Calculated properties

| Formula | Space group | System | Theory | Remark | Result | measured |
|---|---|---|---|---|---|---|
| Ni2AgCoGe4 | Pm | - | PBEsol | - | mean distance from the Ag site to its 10 nearest neighbours 2.697 Å | - |
| InNiAuMn | F-43m | sheared by +3.38% between the [110] and [001] axes | PBEsol | - | mean distance to the nearest neighbour 2.649 Å; shortest distance from In to its first shell of neighbours 2.684 Å; longest distance from In to its first shell of neighbours 2.727 Å | - |
| As2Se5 | Fdd2 | - | PBEsol | - | density 4.403 g/cm³; mean distance to the nearest neighbour 2.373 Å; lattice constant a 10.18 Å; lattice constant b 22.82 Å; lattice constant c 7.073 Å; mean distance from the As site to its 4 nearest neighbours 2.657 Å | As2Se5 (amorphous, glass): density = 4.53 g/cm³ |
| Pb3P2O8 | C2 | - | PBEsol | - | mean distance from the P site to its 4 nearest neighbours 1.557 Å | - |
| AlInPAs | Pmm2 | uniaxially strained by -2% along [100] | MS2 | - | hole mass (harmonic mean over directions) 0.232 m_e | - |
| GaTe | - | 2D sheet, +3% in-plane uniaxial strain perpendicular to the shortest lattice vector | PBE | - | hole mass (harmonic mean over directions) 1.516 m_e; energy relative to the unstrained cell 5.128 meV/atom; uniaxial stress, positive in tension 1.525 N/m | - |
| ordered Ge0.625Si0.375 | R3m | - | PBE | - | electron effective mass 0.27 m_e | - |
| SnCdZnO3 | Imm2 | - | PBE | - | density 5.901 g/cm³; mean distance to the nearest neighbour 2.149 Å; lattice constant a 3.562 Å; lattice constant b 3.613 Å; lattice constant c 15.06 Å; mean distance from the Sn site to its 4 nearest neighbours 2.290 Å | - |
| GeCO4 | C2 | - | PBE | - | volume 14.5 Å³/atom | - |
| Gd2NdAl12 | Immm | - | PBE+U | - | formation energy -0.26 eV/atom | - |
| hexagonal-diamond Ge | P63/mmc | - | PBEsol | - | bulk modulus 66 GPa | Ge (4-coordinated, Fd-3m): bulk modulus = 75 GPa |
| TiHfLaLiO6 | F-43m | - | LDA | doubtful | electron effective mass 0.63 m_e | - |